Simulation summary

* Ni (Fm-3m): DFT-PBEsol bulk modulus B 232 GPa [measured: bulk modulus 186 GPa (isothermal)]